## Rh6Zn3Al2Ga (space group #65)
r²SCAN results
density: 9.783 g/cm³
mean distance to the nearest neighbour: 2.567 Å
lattice constant a: 4.210 Å
lattice constant b: 12.63 Å
lattice constant c: 5.984 Å
mean distance from the Rh site to its 8 nearest neighbours: 2.583 Å

## ordered Sn0.8Ge0.2Te (space group #139), [001] axis strained uniaxially by +3%
r²SCAN results
lattice constant a: 4.456 Å
lattice constant c: 32.42 Å
density: 6.115 g/cm³
mean distance to the nearest neighbour: 3.122 Å
shortest distance from Te to its first shell of neighbours: 3.074 Å
longest distance from Te to its first shell of neighbours: 3.461 Å

## Be3ZnS3Te (space group #6)
TASK results
hole mass (harmonic mean over directions): 0.362 m_e
median energy of the optical transitions: 7.811 eV

## Rb2PbSe2O8 (space group #166)
revTPSS results
volume: 16.6 Å³/atom

## ordered Ga0.625Al0.375As (space group #8)
LDA results
calculated band gap: 0.81 eV

## CrAg3Te4 (space group Ima2)
PBEsol+DMFT results
largest lasting moment of a d shell in the paramagnet: 3.634 μB
largest instantaneous moment of a d shell: 3.860 μB

## C2Br3N (space group #14), at 1.5 gigapascals
DD-PBE0 results
calculated band gap: 5.78 eV

## Nb4ZrB6 (space group #65)
PET-OMat-S (machine-learned potential) results
remark: without LO-TO splitting
highest zone-center phonon frequency: 670 cm-1